DFT results

Compound; Symmetry; System; Functional; Remark; Fermi velocity averaged over the Fermi surface [×10⁵ m/s]
HgTaS2; R-3m; structure optimized with r2SCAN; r2SCAN with spin–orbit coupling; "without dispersion, so weakly bound layers or chains may lie too far apart; the lattice has imaginary phonons at 295 K in one or more functionals"; 5.71